Computed values

Mg₃K₂SiP₄ (space group C2), Cu_{Mg} center (site 1 of 3), 1 in every 9 substituted by DFT-PBEsol → ΔE_sub 1.52 eV
VTaMgO₆ (space group Cm) by DFT-PBEsol (remark: doubtful) → electron effective mass m* 2.39 m0
Cs2PtF4Cl2 (space group I4/mmm), (100) surface, 10.4 Å film by DFT-HSE06 → average nearest-neighbor distance ⟨dNN⟩ 2.319 angstrom, slab thickness between the outermost nuclei 9.623 angstrom, min. internuclear distance 1.946 angstrom
Ti2V3Si4 (space group P21/c), (010) surface, 12.8 Å film by vdW-DF3-opt2 (remark: doubtful: it includes the strain energy of another functional's geometry) → surface energy σ 2.77 J/m²